First-principles data

1. ScHfCuGa (space group No. 216), neutral Hf vacancy (V_{Hf}), periodic cell with 32 atoms: DFT (r2SCAN) average outward movement of the atoms coordinating the defect site 0.007 angstrom, max. displacement of host atoms 0.365 angstrom
2. Au2GeSb (space group No. 166), neutral Sb vacancy (V_{Sb}), periodic cell with 28 atoms: DFT (r2SCAN) (remark: doubtful: the cell's symmetry or starting geometry may have kept it from a lower structure) average outward movement of the atoms coordinating the defect site -0.722 angstrom, max. displacement of host atoms 0.740 angstrom
3. ZrNi4Ag (space group No. 216), neutral Ag vacancy (V_{Ag}), periodic cell with 24 atoms: DFT (r2SCAN) average outward movement of the atoms coordinating the defect site -0.024 angstrom, max. displacement of host atoms 0.116 angstrom
4. SrRhGa3 (space group No. 107), neutral Ga vacancy (V_{Ga}) (5-fold site), periodic cell with 25 atoms: DFT (r2SCAN) average outward movement of the atoms coordinating the defect site 0.110 angstrom, max. displacement of host atoms 0.126 angstrom
5. Mg2AgF5 (space group No. 63), neutral F vacancy (V_{F}) (site 3 of 3), periodic cell with 48 atoms: DFT (r2SCAN) average outward movement of the atoms coordinating the defect site 0.139 angstrom, max. displacement of host atoms 0.658 angstrom
6. TiRh4Zn2Al (space group P4/mmm), neutral Ti vacancy, 32-atom cell: DFT (r2SCAN) average outward movement of the atoms coordinating the defect site -0.012 angstrom, max. displacement of host atoms 0.039 angstrom
7. Hf2Te3 (space group No. 148), neutral Hf vacancy (V_{Hf}) (8-fold site), periodic cell with 30 atoms: DFT (r2SCAN) average outward movement of the atoms coordinating the defect site 0.006 angstrom, max. displacement of host atoms 0.103 angstrom
8. Sr2In7Ge (space group No. 115), neutral In vacancy (V_{In}) (site 3 of 5), periodic cell with 30 atoms: DFT (r2SCAN) average outward movement of the atoms coordinating the defect site -0.601 angstrom, max. displacement of host atoms 0.613 angstrom
9. La2Rh4InSn3 (space group P-4m2), neutral In-on-Sn antisite (5-fold site), 30-atom cell: DFT (r2SCAN) average outward movement of the atoms coordinating the defect site 0.039 angstrom, max. displacement of host atoms 0.048 angstrom
10. Ta2Sn3Se10 (space group No. 2), neutral Ta vacancy (V_{Ta}), periodic cell with 30 atoms: r²SCAN+D3(BJ) average outward movement of the atoms coordinating the defect site 0.027 angstrom, max. displacement of host atoms 0.425 angstrom
11. In2Ga3AsSb4 (space group No. 8), neutral Ga vacancy (V_{Ga}) (site 3 of 3), periodic cell with 30 atoms: DFT (r2SCAN) average outward movement of the atoms coordinating the defect site -0.259 angstrom, max. displacement of host atoms 0.279 angstrom
12. WMo (space group No. 146), neutral W vacancy (V_{W}) (14-fold site), periodic cell with 32 atoms: DFT (r2SCAN) average outward movement of the atoms coordinating the defect site -0.028 angstrom, max. displacement of host atoms 0.114 angstrom
13. Mg3ZnO4 (space group No. 44), neutral O vacancy (V_{O}) (site 1 of 3), periodic cell with 32 atoms: hybrid DFT (HSE06) average outward movement of the atoms coordinating the defect site -0.033 angstrom, max. displacement of host atoms 0.240 angstrom
14. Y3Sc2InN6 (space group No. 99), neutral Y-on-In antisite (Y_{In}), periodic cell with 48 atoms: DFT (r2SCAN) average outward movement of the atoms coordinating the defect site 0.018 angstrom, max. displacement of host atoms 0.046 angstrom
15. BaPtTe (space group No. 194), neutral Ba vacancy (V_{Ba}), periodic cell with 24 atoms: DFT (r2SCAN) average outward movement of the atoms coordinating the defect site -0.003 angstrom, max. displacement of host atoms 0.075 angstrom
16. HfSn2GeO8 (space group P-4m2), neutral O vacancy (next to 1 Ge and 2 Sn), 24-atom cell: hybrid DFT (HSE06) average outward movement of the atoms coordinating the defect site -0.049 angstrom, max. displacement of host atoms 0.506 angstrom
17. Sr3Zn8Ga3 (space group No. 2), neutral Sr vacancy (V_{Sr}) (next to 4 Ga and 12 Zn), periodic cell with 28 atoms: DFT (r2SCAN) average outward movement of the atoms coordinating the defect site -0.083 angstrom, max. displacement of host atoms 0.496 angstrom
18. BaSr2CrF8 (space group No. 2), neutral Sr vacancy (V_{Sr}), periodic cell with 36 atoms: hybrid DFT (HSE06) average outward movement of the atoms coordinating the defect site 0.425 angstrom, max. displacement of host atoms 1.558 angstrom
19. MgPt2Ni (space group No. 123), neutral Mg vacancy (V_{Mg}), periodic cell with 32 atoms: DFT (r2SCAN) average outward movement of the atoms coordinating the defect site -0.057 angstrom, max. displacement of host atoms 0.058 angstrom
20. Sc5ZrP6 (space group No. 12), neutral Sc-on-P antisite (Sc_{P}) (site 2 of 2), periodic cell with 36 atoms: DFT (r2SCAN) average outward movement of the atoms coordinating the defect site 0.231 angstrom, max. displacement of host atoms 0.546 angstrom
21. InGa6N7 (space group No. 146), neutral Ga vacancy (V_{Ga}) (site 2 of 2), periodic cell with 28 atoms: DFT (r2SCAN) average outward movement of the atoms coordinating the defect site 0.210 angstrom, max. displacement of host atoms 0.267 angstrom
22. Zn8SSeTe6 (space group Pmm2), neutral Te vacancy (site 1 of 3), 32-atom cell: DFT (r2SCAN) average outward movement of the atoms coordinating the defect site -0.167 angstrom, max. displacement of host atoms 1.207 angstrom
23. In3GaAs4 (space group R3m), neutral Ga vacancy (site 1 of 2), 48-atom cell: DFT (r2SCAN) average outward movement of the atoms coordinating the defect site -0.154 angstrom, max. displacement of host atoms 0.560 angstrom
24. SnGe9Si2 (space group No. 8), neutral Sn-on-Si antisite (Sn_{Si}) (site 2 of 2), periodic cell with 36 atoms: DFT (r2SCAN) average outward movement of the atoms coordinating the defect site 0.167 angstrom, max. displacement of host atoms 0.178 angstrom